DFT results

compound & system & method & remark & result \\
\hline
interstitial O in amorphous In-Zn oxide (In:Zn = 1:1) & at a site where it rests at charge 0 as a peroxide ion, with O bonded to Zn at 2.16 Å, In at 2.18 Å, In at 2.30 Å, and O bonded to Zn at 2.16 Å, In at 2.16 Å, In at 2.39 Å & r²SCAN & a learned potential made the glass; not checked against measurements, and a related check on crystals missed; a single hole may be bound too weakly; one site in one model; a lower form of another sort isn't counted & E$_{c}$ − ε(0/−) 0.18 eV; E$_{c}$ − ε(−/2−) 0.98 eV; ε(0/−) − E$_{v}$ 0.81 eV; ε(−/2−) − E$_{v}$ 0.01 eV \\
interstitial O in amorphous InGaZnO4 of low density (4.75 g/cm³) & at a site where it rests at charge 0 as a peroxide ion, with O bonded to Zn at 1.96 Å, Ga at 2.13 Å, and O bonded to Zn at 2.02 Å, In at 2.16 Å & r²SCAN & a learned potential made the glass; not checked against measurements, and a related check on crystals missed; a single hole may be bound too weakly; one site in one model & E$_{c}$ − ε(0/−) 1.12 eV; E$_{c}$ − ε(−/2−) 0.51 eV; ε(0/−) − E$_{v}$ 0.46 eV; ε(−/2−) − E$_{v}$ 1.08 eV \\
N occupying the oxygen site in a-Ga$_{2}$O$_{3}$ & site: O, original bonds: O–Ga 1.83 Å, O–Ga 1.93 Å, O–Ga 1.95 Å & HSE06 & a learned potential made the glass; not checked against measurements, and a related check on crystals missed; a single hole may be bound too weakly; one site in one model & E$_{c}$ − ε(+/0) 1.41 eV; E$_{c}$ − ε(0/−) 1.84 eV; ε(+/0) − E$_{v}$ 2.26 eV; ε(0/−) − E$_{v}$ 1.82 eV \\
F occupying the oxygen site in a-In$_{2}$O$_{3}$ & O site, originally CN = 4 with r(O–In) = 2.05, 2.11, 2.20, 2.23 Å & r²SCAN & a learned potential made the glass; not checked against measurements; one site in one model; the ion has left its site, so it's more like an interstitial near a neutral vacancy; in a larger cell the conduction band may take its electrons & E$_{c}$ − ε(+/−) -1.27 eV \\
interstitial O in amorphous In-Ga-Zn oxide (In:Ga:Zn = 3:2:1) & at a site where it rests at charge 0 as a peroxide ion, with O bonded to Ga at 1.89 Å, Ga at 2.06 Å, and O bonded to Ga at 2.08 Å, In at 2.15 Å, In at 2.34 Å & HSE06 (relaxed in HSE06) & a learned potential made the glass; not checked against measurements, and a related check on crystals missed; the RPA puts such levels lower in energy; one site in one model & E$_{c}$ − ε(0/2−) 0.68 eV \\
substitutional nitrogen impurity (N_O) in amorphous In-Ga-Zn-O of composition In:Ga:Zn = 10:1:1 & site: O, original bonds: O–In 2.01 Å, O–In 2.12 Å, O–In 2.14 Å & DD-PBE0 & a learned potential made the glass; not checked against measurements, and a related check on crystals missed; a single hole may be bound too weakly; one site in one model & E$_{c}$ − ε(+/0) 0.82 eV; E$_{c}$ − ε(0/−) 0.60 eV; ε(+/0) − E$_{v}$ 1.95 eV; ε(0/−) − E$_{v}$ 2.16 eV \\
lithium adatom on free-standing monolayer hexagonal BN & - & r2SCAN+rVV10 + SOC & the conduction band edge is a weakly bound state; such values missed their lab check & E$_{c}$ − ε(+/0) 2.57 eV \\
Cl on O's site in amorphous In-Ga-Zn oxide (In:Ga:Zn = 1:3:6) & at an O site originally bonded to Ga at 1.85 Å, Zn at 1.96 Å, Zn at 2.05 Å, In at 2.63 Å & DD-PBE0 & a learned potential made the glass; not checked against measurements; one site in one model & E$_{c}$ − ε(+/−) -0.26 eV \\
interstitial O$_{2}$ in an amorphous In–Ga–Zn oxide with atomic ratio In:Ga:Zn = 2:3:1 & site: beside a void, form at q = 0: triplet O$_{2}$, metal bonds: none on either O & HSE06 (relaxed in HSE06) & a learned potential made the glass; not checked against measurements, and a related check on crystals missed; one site in one model & E$_{c}$ − ε(0/2−) 0.68 eV \\
substitutional nitrogen impurity (N_O) in amorphous In-Ga-Zn-O of composition In:Ga:Zn = 1:3:2 & O site originally coordinated by three Ga at 1.86, 1.87 and 2.19 Å and one In at 2.30 Å & HSE06 & a learned potential made the glass; not checked against measurements, and a related check on crystals missed; a single hole may be bound too weakly; one site in one model; includes a lasting rearrangement of the glass & E$_{c}$ − ε(+/0) 0.67 eV; ε(+/0) − E$_{v}$ 2.10 eV \\
nitrogen substituting for oxygen in amorphous indium zinc oxide with In:Zn = 1:3 & former O site (originally 3 × Zn at 1.93/1.96/2.19 Å, 1 × In at 2.17 Å) & HISS & a learned potential made the glass; not checked against measurements, and a related check on crystals missed; one site in one model & E$_{c}$ − ε(+/−) 0.90 eV; ε(+/−) − E$_{v}$ 2.06 eV \\